According to WC, α-Sn [Fd-3m] (-2.4% uniaxial strain along [110], other dimensions held) has a density of states within about 0.2 eV of the Fermi energy of 0.073 states/eV per atom. According to PBEsol, germanium triphosphide [R-3m, No. 166] (fixed SnP<sub>3</sub> cell) has a density of states within about 0.2 eV of the Fermi energy of 0.249 states/eV per atom. At the LDA level, rutile iridium oxide (+2.4% (001) biaxial strain) shows a density of states within about 0.2 eV of the Fermi energy of 0.505 states/eV per atom. At the BLYP level, MAX-phase Ti<sub>2</sub>AlN shows a density of states within about 0.2 eV of the Fermi energy of 0.501 states/eV per atom. At the LDA level, CsCl-type AgCd shows a density of states within about 0.2 eV of the Fermi energy of 0.242 states/eV per atom, a mean magnitude of the group velocity on the Fermi surface of 14.78 10⁵ m/s, a Hill shear modulus of 22.04 GPa, a modulus of elasticity (Hill average) of 62.14 GPa, a stiffness matrix element C11 of 118.1 GPa and a stiffness matrix element C12 of 113.5 GPa. At the PBE level, copper dialuminide [P4/mmm, No. 123] (fixed IrAl<sub>2</sub> cell) shows a density of states within about 0.2 eV of the Fermi energy of 0.340 states/eV per atom and a mean magnitude of the group velocity on the Fermi surface of 9.766 10⁵ m/s. At the PBE+D3 level, RbS<sub>2</sub> [I4/mmm, No. 139] shows a density of states within about 0.2 eV of the Fermi energy of 1.314 states/eV per atom, a mean magnitude of the group velocity on the Fermi surface of 2.056 10⁵ m/s, a stiffness matrix element C11 of 17.69 GPa, a stiffness matrix element C12 of 15.68 GPa, a stiffness matrix element C13 of 1.16 GPa and a stiffness matrix element C33 of 31.92 GPa. According to PBEsol, Hf2NbCN2 [I4mm] has a density of states within about 0.2 eV of the Fermi energy of 0.290 states/eV per atom, a Hill shear modulus of 180.0 GPa, a modulus of elasticity (Hill average) of 447.5 GPa, a stiffness matrix element C11 of 515.8 GPa, a stiffness matrix element C12 of 256.1 GPa and a stiffness matrix element C13 of 110.8 GPa. According to PBE, B2 MgAu has a density of states within about 0.2 eV of the Fermi energy of 0.271 states/eV per atom, a mean magnitude of the group velocity on the Fermi surface of 13.05 10⁵ m/s, a polarization-averaged intraband plasma energy of 8.822 eV and a direction-averaged ρλ of 8.754 10⁻¹⁶ Ω m². At the r2SCAN level, diberyllium boride [Fm-3m, No. 225] (fixed Be<sub>2</sub>C cell) shows a density of states within about 0.2 eV of the Fermi energy of 0.210 states/eV per atom and a mean magnitude of the group velocity on the Fermi surface of 10.77 10⁵ m/s. According to LDA, MoRu2Al [Fm-3m] has a density of states within about 0.2 eV of the Fermi energy of 0.861 states/eV per atom and a mean magnitude of the group velocity on the Fermi surface of 2.651 10⁵ m/s. At the PBE level, B2 cobalt aluminide [Pm-3m, No. 221] shows a density of states within about 0.2 eV of the Fermi energy of 0.447 states/eV per atom, a mean magnitude of the group velocity on the Fermi surface of 3.082 10⁵ m/s, a polarization-averaged intraband plasma energy of 3.936 eV and a direction-averaged ρλ of 17.32 10⁻¹⁶ Ω m². At the SCC-DFTB (tight binding) level, body-centered cubic silver shows a density of states within about 0.2 eV of the Fermi energy of 0.350 states/eV per atom, a mean magnitude of the group velocity on the Fermi surface of 11.50 10⁵ m/s and a total energy with respect to the face-centered cubic phase of 13.11 meV/atom. At the LDA level, hcp lead shows a density of states within about 0.2 eV of the Fermi energy of 0.528 states/eV per atom. According to PBE, TaAl [P4/mmm, No. 123] has a density of states within about 0.2 eV of the Fermi energy of 0.393 states/eV per atom, a mean magnitude of the group velocity on the Fermi surface of 5.919 10⁵ m/s, a polarization-averaged intraband plasma energy of 5.332 eV, a bare in-plane plasma frequency ω<sub>p</sub>,ab of 4.698 eV, a c-axis Drude plasma frequency of 6.416 eV and a direction-averaged ρλ of 12.76 10⁻¹⁶ Ω m². At the PBE level, Hf<sub>2</sub>Pd [I4/mmm, No. 139] (biaxially strained by +1% in the (001) plane, cell otherwise fixed) shows a density of states within about 0.2 eV of the Fermi energy of 0.634 states/eV per atom, a mean magnitude of the group velocity on the Fermi surface of 4.625 10⁵ m/s, an elastic strain energy of 3.730 meV/atom and a ⟨σ<sub>∥</sub>⟩ (tension positive) of 3.012 GPa.